{"formula": "rock-salt GaN", "sg": "Fm-3m", "case": "Ag substituting for Ga, 1 in 16", "xc": "MN12-SX", "remark": "doubtful", "computed maximum bandgap in the neighbourhood of the Fermi energy [eV]": 0.933, "computed energy gap between occupied and unoccupied states [eV]": 0.933, "experimental value": "undoped GaN (2H, P63mc): band gap = 3.44 eV (direct)"}
{"formula": "Rh2PtCuAl8", "sg": "#21", "case": "neutral antisite aluminum on the copper sublattice, cell size N_atoms = 48", "xc": "DFT-PBEsol", "N(E) within ~0.4 eV of EF [states/eV per atom]": 0.424}
{"formula": "Sr2CuCrO3S", "sg": "P4/nmm", "case": "(100) surface, 5.8 Å film", "xc": "PBEsol+DMFT", "largest persistent d-electron local moment in the paramagnet [Bohr magnetons]": 2.912, "largest instantaneous d-shell magnetic moment [Bohr magnetons]": 3.064}
{"formula": "SrCuSn2(001) slab", "sg": "#63", "case": "film thickness 4.5 Å", "xc": "DFT-HSE06", "workfunction [eV]": 3.84}